{"compound": "TiWRe", "space_group": "Cmcm", "method": "r2SCAN+rVV10", "shear modulus G [GPa]": 140, "Young's modulus [GPa]": 358}